{"compound": "rhombohedral LiMgF3", "space_group": "R3c, rhombohedral", "method": "the Bethe-Salpeter equation (on r2SCAN's bands)", "binding energy of the lowest singlet exciton by the Bethe-Salpeter equation [eV]": 1.829, "height of the first bright exciton above the lowest singlet [meV]": 0.000, "total oscillator strength of the first bright exciton [per nm³]": 4.82, "best-polarised oscillator strength of the first bright exciton [per nm³]": 14.4}
{"compound": "vacancy-ordered double perovskite Cs2TiI6", "system": "gap: HSE06", "method": "the Bethe-Salpeter equation (on r2SCAN's bands)", "binding energy of the lowest singlet exciton by the Bethe-Salpeter equation [eV]": 0.726, "height of the first bright exciton above the lowest singlet [meV]": 345, "total oscillator strength of the first bright exciton [per nm³]": 1.00, "best-polarised oscillator strength of the first bright exciton [per nm³]": 1.0, "height of the lowest singlet exciton above the lowest triplet [meV]": 104.6}
{"compound": "vacancy-ordered double perovskite Cs2HfCl6", "system": "gap: HSE06", "method": "the Bethe-Salpeter equation (on r2SCAN's bands)", "binding energy of the lowest singlet exciton by the Bethe-Salpeter equation [eV]": 1.937, "height of the first bright exciton above the lowest singlet [meV]": 368, "total oscillator strength of the first bright exciton [per nm³]": 1.66, "best-polarised oscillator strength of the first bright exciton [per nm³]": 1.7, "height of the lowest singlet exciton above the lowest triplet [meV]": 231.3}
{"compound": "cubic CsPF6", "space_group": "Pa-3, cubic", "method": "the Bethe-Salpeter equation (on r2SCAN's bands)", "binding energy of the lowest singlet exciton by the Bethe-Salpeter equation [eV]": 2.310, "height of the first bright exciton above the lowest singlet [meV]": 957, "separation of the lowest singlet from the first that isn't dark [meV]": 922, "height of the lowest singlet exciton above the lowest triplet [meV]": 293.8}
{"compound": "orthorhombic LiBeCl3", "space_group": "C2221, orthorhombic", "method": "the Bethe-Salpeter equation (on r2SCAN's bands)", "binding energy of the lowest singlet exciton by the Bethe-Salpeter equation [eV]": 1.347, "height of the first bright exciton above the lowest singlet [meV]": 0.000, "total oscillator strength of the first bright exciton [per nm³]": 0.22, "best-polarised oscillator strength of the first bright exciton [per nm³]": 0.7, "height of the lowest singlet exciton above the lowest triplet [meV]": 248.2}
{"compound": "KLuTa2O7", "space_group": "I-4m2", "method": "the Bethe-Salpeter equation (on r2SCAN's bands)", "binding energy of the lowest singlet exciton by the Bethe-Salpeter equation [eV]": 0.435, "height of the first bright exciton above the lowest singlet [meV]": 0.000}
{"compound": "tetragonal Na2CuTaSe4", "space_group": "P-42m, tetragonal", "method": "the Bethe-Salpeter equation (on r2SCAN's bands)", "binding energy of the lowest singlet exciton by the Bethe-Salpeter equation [eV]": 1.286, "height of the first bright exciton above the lowest singlet [meV]": 308, "total oscillator strength of the first bright exciton [per nm³]": 0.11, "best-polarised oscillator strength of the first bright exciton [per nm³]": 0.2, "height of the lowest singlet exciton above the lowest triplet [meV]": 210.1}
{"compound": "trigonal LuAl3Se6", "space_group": "P-31c, trigonal", "system": "gap: HSE06", "method": "the Bethe-Salpeter equation (on r2SCAN's bands)", "binding energy of the lowest singlet exciton by the Bethe-Salpeter equation [eV]": 0.574, "height of the lowest singlet exciton above the lowest triplet [meV]": 105.2}
{"compound": "monoclinic BaCd(SO4)2", "space_group": "C2, monoclinic", "method": "the Bethe-Salpeter equation (on r2SCAN's bands)", "binding energy of the lowest singlet exciton by the Bethe-Salpeter equation [eV]": 1.230, "height of the first bright exciton above the lowest singlet [meV]": 439, "separation of the lowest singlet from the first that isn't dark [meV]": 302, "total oscillator strength of the first bright exciton [per nm³]": 0.15, "best-polarised oscillator strength of the first bright exciton [per nm³]": 0.4, "height of the lowest singlet exciton above the lowest triplet [meV]": 142.6}